Computed values

InGaZnO4 (amorphous, quench rate = 3 K/ps), O atom (bonded to 1 In and 2 Ga; 2.83 Å from the defect) at interstitial H (charge -1; as H on metal; nearest metals Zn at 1.5 Å, Ga at 2.5 Å, Ga at 2.7 Å, In at 2.9 Å and Ga at 3.0 Å); DFT-r2SCAN (remark: such values missed their lab check; a learned potential made the glass; usually not the lowest form at this charge; includes a lasting rearrangement of the glass); quadrupole coupling C_Q of ¹⁷O: 6.21 MHz; field-gradient asymmetry η: 0.21
(101)-oriented alpha-cristobalite SiO2 with 4.9 Q3 Si-OH surface sites per nm², band of the skeletal bend at CH bonded to two C and Hf (mixed with the bend of CH bonded to two C and Hf; skeletal bend at Hf bonded to five C, two N and O; the higher in wavenumber of 2 such; 2 modes per cell) at the reacting site after the step O-H* + HfCp(NMe2)3 → O-Hf(C5H5)(NMe2)2* + HNMe2, 1.6 nm² supercell; DFT-PBEsol (remark: such values missed their lab check in r2SCAN+rVV10; the product may have lower forms); harmonic wavenumber (intensity-weighted mean): 831 cm-1
Ru(CH3NC(CH3)NCH2) surface species on the (0001) facet of Ru; rev-vdW-DF2; C-C bond length within the adsorbate: 1.51 Å; Ru-N bond length within the adsorbate: 2.02 Å
β-Si3N4 (P63/m), Mg on Si's site, charge -2; DFT-r2SCAN; displacement of Mg from the lattice site: 0.07 Å
Si27C18O45H54 model of organosilicate glass (SiCOH) with a methyl-to-silicon ratio of 2:3, one Kr atom, diffusion bottleneck in a single cell, its center 1.93 Å from the closest atom of the guest-free glass, closest contact d(Kr–H) = 2.76 Å; r2SCAN on r2SCAN+rVV10 geometries (remark: not checked against measurements; the glass is a bond-switching model); barrier to permeation (highest point of the easiest path through the glass, relative to the free gas): 0.27 eV; barrier to diffusion (highest point of the easiest path through the glass, relative to the lowest site): 0.35 eV
single gas-phase pair of neutral He and V atoms, lowest-lying state found, unrestricted orbitals; scalar-relativistic r2SCAN; expectation value of S² (2 Å apart): 8.75; expectation value of S² (2.2 Å apart): 8.75; expectation value of S² (2.4 Å apart): 8.75
wurtzite GaN with Fe on 8.33% of the cation sites, stress-free, one quasi-random Ga44Fe4N48 cell, single domain; r2SCAN+rVV10 (remark: not checked against measurements); elastic constant C11: 352 GPa; elastic constant C12: 138 GPa; elastic constant C13: 104 GPa; elastic constant C33: 388 GPa; elastic constant C44: 92 GPa
gaseous CoCl2(PH3); ωB97M(2)//PBE0-D3(BJ); energy of the broken-symmetry doublet relative to the quartet: 18.9 kJ/mol